Computed values

At the PBE0-D3(BJ)//ωB97X-D3(BJ) level, the gas-phase ligand exchange SiCl(CH3)3 + BH3 → SiH(CH3)3 + BH2Cl (remark: not checked against measurements) shows an enthalpy of activation at 298 K (singlet pathway, from separated reactants) of 31.7 kJ/mol.

According to PBE0-D3(BJ), the gas-phase reaction WHCl3 → WCl2 + HCl (remark: not checked against measurements; the products need a change of spin) has a single-step enthalpy barrier at 298 K of 306.7 kJ/mol and a single-step entropy of activation, ΔS‡, at 298 K and 1 bar of 23 J/(mol K).

At the CCSD(T)//PBE0-D3(BJ) level, the gas-phase reaction AlMe2(OEt) → AlMe2(OH) + C2H4 (remark: not checked against measurements) shows a single-step enthalpy barrier at 298 K of 271.4 kJ/mol.

At the CCSD(T)//ωB97X-D3(BJ) level, the oxidative addition reaction RhCl(PF3) + NH3 → RhH(NH2)Cl(PF3) in the gas phase (remark: the same calculation in ωB97M-V missed its lab check on activation energies; its basis overbinds saddles with such heavy atoms, so the barrier is probably too low) shows an enthalpy of activation at 298 K (singlet pathway, from separated reactants) of -21.9 kJ/mol.

At the r2SCAN+rVV10//PBE0-D3(BJ) level, the gas-phase reaction Al(CH3CH(CH3)O)(N(CH3)2)2 → Al(CH3CH(CH2)O)(N(CH3)2) + HN(CH3)2 (remark: the same calculation in ωB97M-V missed its lab check on main-group barriers; the saddle lies below the separated products) shows a single-step activation enthalpy at 298 K of 144.4 kJ/mol.

At the ωB97M-V//ωB97X-D3(BJ) level, the gas-phase abstraction Ru(PhEt)(chd) + OH → Ru(cyclo[CH2CHCHCHCHCH])(PhEt) + H2O (PhEt: ethylbenzene, chd: 1,3-cyclohexadiene) (remark: this method missed its lab check on activation energies; part of the path wasn't followed, so the barrier may be higher) shows an activation enthalpy at 298 K relative to the separated reactants on the doublet surface of -57.9 kJ/mol.

According to CCSD(T)//PBE0-D3(BJ), the gas-phase reaction Mg(NEt2)2 → MgH(NEt2) + EtN=CHMe (remark: not checked against measurements; the saddle lies below the separated products) has a single-step enthalpy barrier at 298 K of 127.8 kJ/mol.

According to CCSD(T)//ωB97X-D3(BJ), the WCl5 + CH3Cl abstraction channel of the gas-phase WCl6 + CH3 reaction (remark: the same calculation in ωB97M-V missed its lab check on activation energies; strong spin-orbit coupling is left out; its basis overbinds saddles with such heavy atoms, so the barrier is probably too low) has an activation enthalpy at 298 K relative to the separated reactants on the doublet surface of 4.9 kJ/mol.

At the PBE0-D3(BJ)//ωB97X-D3(BJ) level, the gas-phase insertion Si(CH3)3(N(CH3)2) + SiF2 → CH3N(CH3)Si(CH3)2SiF2CH3 (remark: the same calculation in ωB97M-V missed its lab check on activation energies) shows an enthalpy of activation at 298 K (singlet pathway, from separated reactants) of 91.8 kJ/mol.

At the ωB97M(2)//PBE0-D3(BJ) level, the gas-phase reaction ZnH(NiPr2) → ZnH(NHiPr) + propene (remark: not checked against measurements) shows a single-step enthalpy barrier at 298 K of 265.6 kJ/mol.

According to r2SCAN-D4//PBE0-D3(BJ), the gas-phase reaction ScBr3 + H2O → ScBr2(OH) + HBr (remark: not checked against measurements; the saddle lies below the separated products; the reactants first form a complex; the barrier from the reactants' complex may be much higher) has a ΔH‡ (298 K), one step, relative to separated reactants of -24.7 kJ/mol.

At the ωB97M(2)//PBE0-D3(BJ) level, the gas-phase reaction MoO(OiPr)4 → MoO(OH)(OiPr)3 + propene (remark: not checked against measurements) shows a single-step enthalpy barrier at 298 K of 214.5 kJ/mol.

At the ωB97M-V//PBE0-D3(BJ) level, the gas-phase reaction SeH(NHtBu) → SeH(NH2) + Me2C=CH2 (remark: not checked against measurements; unsure, as CCSD(T) disagrees) shows a single-step enthalpy barrier at 298 K of 284.8 kJ/mol, a Δ‡G (one step, 298 K, 1 bar) of 283 kJ/mol, a Δ‡G (one step, 500 K, 1 bar) of 282 kJ/mol and a Δ‡G (one step, 700 K, 1 bar) of 280 kJ/mol.

According to CCSD(T)//ωB97M-V, the gas-phase reaction Ag(OEt) → Ag(OH) + C2H4 (remark: not checked against measurements) has a single-step enthalpy barrier at 298 K of 197.2 kJ/mol.

At the ωB97M-V//PBE0-D3(BJ) level, the gas-phase reaction SiMe3(OMe) → SiHMe3 + HCHO (remark: not checked against measurements) shows a single-step enthalpy barrier at 298 K of 311.8 kJ/mol, a Δ‡G (one step, 298 K, 1 bar) of 316 kJ/mol, a Δ‡G (one step, 500 K, 1 bar) of 318 kJ/mol and a Δ‡G (one step, 700 K, 1 bar) of 321 kJ/mol.

According to CCSD(T)//PBE0-D3(BJ), the gas-phase reaction Zn(tBu)Cl → ZnHCl + Me2C=CH2 (remark: not checked against measurements) has a single-step enthalpy barrier at 298 K of 219.5 kJ/mol.

According to ωB97M-V//PBE0-D3(BJ), the gas-phase reaction Si(CH3)3(OCH(CH2N(CH3)2)(CH3)) → CH3N(CH3)CH2CHCH2 + Si(CH3)3(OH) (remark: this method missed its lab check on main-group barriers) has a single-step activation enthalpy at 298 K of 261.2 kJ/mol.

At the ωB97M(2)//PBE0-D3(BJ) level, the gas-phase reaction Ta(NtBu)(NEtMe)3 + NH3 → Ta(NtBu)(NH2)(NEtMe)2 + HNEtMe (remark: not checked against measurements; the barrier from the reactants' complex may be much higher) shows a ΔH‡ (298 K), one step, relative to separated reactants of 26.6 kJ/mol.

At the ωB97M(2)//PBE0-D3(BJ) level, the gas-phase reaction MoOBr4 + SiH4 → Mo(O)HBr3 + SiH3Br (remark: not checked against measurements) shows a ΔH‡ (298 K), one step, relative to separated reactants of 82.0 kJ/mol.

At the ωB97M-V//ωB97X-D3(BJ) level, the gas-phase abstraction WH2Cp2 + Cl → WHCp2 + HCl (remark: this method missed its lab check on activation energies; the saddle lies below the separated products; strong spin-orbit coupling is left out) shows an activation enthalpy at 298 K relative to the separated reactants on the doublet surface of -130.0 kJ/mol.

According to r2SCAN-D4//PBE0-D3(BJ), the gas-phase reaction Sb(NEtMe)3 → SbH(NEtMe)2 + MeN=CHMe (remark: not checked against measurements) has a single-step enthalpy barrier at 298 K of 217.2 kJ/mol.

At the PBE0-D3(BJ)//ωB97X-D3(BJ) level, the gas-phase reaction Ru(cyclo[CHCHCHCHN])(EtCp) + Si(OH)4 → Ru(cyclo[CHCHCHCHN])(OSi(OH)3) + EtCpH (second reactant: a molecular model of a silanol, in a model with no Si-H; surface modeled: silica; EtCpH: 1-ethylcyclopentadiene) (remark: not checked against measurements; the saddle lies below the separated products) shows an enthalpy of activation at 298 K (singlet pathway, from separated reactants) of 161.5 kJ/mol.

At the optB88-vdW//PBE0-D3(BJ) level, the gas-phase reaction Cu(iPr-amd) → Cu(CH3) + CH3CH(CH3)NC(CH3)NCHCH3 (iPr-amd: N,N'-diisopropylacetamidinate) (remark: the same calculation in ωB97M-V missed its lab check on main-group barriers; the saddle lies below the separated products) shows a single-step activation enthalpy at 298 K of 68.3 kJ/mol.

According to PW6B95-D3(BJ)//ωB97X-D3(BJ), the gas-phase reaction HfCpCl3 + Si(OCH3)(OSiH3)3 → Hf(CH3O)Cl3 + Si(OSiH3)3(cyclo[CHCHCHCHCH]) (second reactant: a molecular model of a methoxy group; surface modeled: silica) (remark: not checked against measurements; another of the model's groups binds in the highest saddle, which may lie too low) has an enthalpy of activation at 298 K (singlet pathway, from separated reactants) of 133.0 kJ/mol.

At the ωB97M(2)//PBE0-D3(BJ) level, the gas-phase reaction SiH2(CH3)2 → Si(CH3)2 + H2 (remark: the same calculation in ωB97M-V missed its lab check on main-group barriers) shows a single-step activation enthalpy at 298 K of 282.0 kJ/mol.

According to ωB97M(2)//PBE0-D3(BJ), the gas-phase reaction AlH2(OSiMe3) → AlH + SiMe3(OH) (remark: not checked against measurements) has a single-step enthalpy barrier at 298 K of 315.0 kJ/mol.

At the ωB97M-V//ωB97X-D3(BJ) level, the gas-phase silylation Ti(CH3)Cl3 + SiH4 → Ti(SiH3)Cl3 + CH4 (remark: not checked against measurements) shows an enthalpy of activation at 298 K (singlet pathway, from separated reactants) of 124.2 kJ/mol.

According to CCSD(T)//ωB97X-D3(BJ), the ligand redistribution NbCl5(g) + Si2H6(g) → NbHCl4(g) + SiH3SiH2Cl(g) (remark: not checked against measurements; its basis overbinds saddles with such heavy atoms, so the barrier is probably too low) has an enthalpy of activation at 298 K (singlet pathway, from separated reactants) of 69.9 kJ/mol.

According to CCSD(T)//PBE0-D3(BJ), the gas-phase reaction In(OEt)3 + H2S → In(OEt)2(SH) + EtOH (remark: not checked against measurements; the reactants first form a complex; the barrier from the reactants' complex may be much higher) has a ΔH‡ (298 K), one step, relative to separated reactants of -40.6 kJ/mol.

According to ωB97M-V//ωB97X-D3(BJ), the gas-phase reaction RuCp2 + Si(OH)4 → Ru(OSi(OH)3)Cp + CpH (second reactant: a molecular model of a silanol, in a model with no Si-H; surface modeled: silica) (remark: not checked against measurements; the saddle lies below the separated products) has an enthalpy of activation at 298 K (singlet pathway, from separated reactants) of 190.0 kJ/mol.

At the ωB97M-V//ωB97X-D3(BJ) level, the oxidative addition reaction Co(CH2CHCH2)(CO)2 + H2O → CoH(CH2CHCH2)(OH)(CO)2 in the gas phase (remark: this method missed its lab check on activation energies) shows an enthalpy of activation at 298 K (singlet pathway, from separated reactants) of 145.1 kJ/mol.

According to PBE0-D3(BJ)//ωB97X-D3(BJ), the gas-phase reaction HfCl4 + B(OH)(OSiH3)2 → Hf(OB(OSiH3)2)Cl3 + HCl (second reactant: a molecular model of boron's hydroxyl; surface modeled: silica) (remark: not checked against measurements; the saddle lies below the separated products; another of the model's groups binds in the highest saddle, which may lie too low) has an enthalpy of activation at 298 K (singlet pathway, from separated reactants) of -0.7 kJ/mol.